PBE run on Sr2PdO3 [Immm] finished: longest distance from Sr to its first shell of neighbours = 2.704 Å
r2SCAN run on SrCu2O3 [Cmmm], at 3 GPa finished: longest distance from Sr to its first shell of neighbours = 2.599 Å, change in volume = -3.118 %
PBEsol run on SrInGe [Pnma], +3% uniaxial strain along [100] finished: longest distance from Sr to its first shell of neighbours = 3.766 Å, mean transverse strain = -0.580 %
PBE run on SrTiO3 [Amm2], +2% biaxial strain in the (010) plane finished: longest distance from Sr to its first shell of neighbours = 3.041 Å, strain normal to the (010) plane = -0.904 %
PBE run on Sr2InTaO6 [C2/m], +3% biaxial strain in the (100) plane finished: longest distance from Sr to its first shell of neighbours = 2.675 Å, strain normal to the (100) plane = -2.032 %
PBEsol run on SrPb [Cmcm], +2% uniaxial strain along [100] finished: longest distance from Sr to its first shell of neighbours = 3.972 Å, mean transverse strain = -0.462 %
r2SCAN run on BaSrHf2O6 [Imm2] finished: longest distance from Sr to its first shell of neighbours = 2.714 Å
r2SCAN run on SrTiNi2Zn [Amm2], -1% biaxial strain in the (001) plane finished: longest distance from Sr to its first shell of neighbours = 3.400 Å, strain normal to the (001) plane = 1.042 %
PBE run on Sr4ScNbO8 [C2/m], +1% uniaxial strain along [010] finished: longest distance from Sr to its first shell of neighbours = 3.021 Å, mean transverse strain = -0.211 %
PBE run on SrAl2HfO6 [Imm2], -4.5% uniaxial strain along [100] finished: longest distance from Sr to its first shell of neighbours = 2.487 Å, mean transverse strain = 1.049 %
PBEsol run on Sr2Cu2SiGe [Pmm2], +1% biaxial strain in the (001) plane finished: longest distance from Sr to its first shell of neighbours = 3.353 Å, strain normal to the (001) plane = -0.961 %
PBE run on BST 50/50 [Cm], +3% biaxial strain in the (001) plane finished: longest distance from Sr to its first shell of neighbours = 3.231 Å, strain normal to the (001) plane = -2.924 %
r2SCAN run on SrNb2C2 [P2/m], -3% biaxial strain in the (001) plane finished: longest distance from Sr to its first shell of neighbours = 3.795 Å, strain normal to the (001) plane = 2.167 %
r2SCAN run on Sr3ZrHfTiO9 [Amm2] finished: longest distance from Sr to its first shell of neighbours = 2.981 Å
PBEsol run on SrBiO2I [Cmcm] finished: longest distance from Sr to its first shell of neighbours = 2.466 Å
r2SCAN run on brownmillerite-type Sr2In2O5 finished: longest distance from Sr to its first shell of neighbours = 2.813 Å
PBE run on Sr2TiPbO6 [Amm2], at 3 GPa finished: longest distance from Sr to its first shell of neighbours = 2.953 Å, change in volume = -3.162 %
PBEsol run on SrPbTi2O6 [Pmm2] finished: longest distance from Sr to its first shell of neighbours = 2.908 Å
r2SCAN run on K2Sr8Si3S5 [Fmm2], at 1.5 GPa finished: longest distance from Sr to its first shell of neighbours = 3.138 Å, change in volume = -5.476 %